Calculated properties

formula & space group & case & method & remark & solution energy (without zero-point energy) [eV] & solution energy (with zero-point energy from r2SCAN) [eV] \\
\hline
RhSi & Pnma & interstitial H, most stable site, H taken from H2 gas & RPBE on rescaled r2SCAN geometries & not checked against measurements & 0.79 & 0.81 \\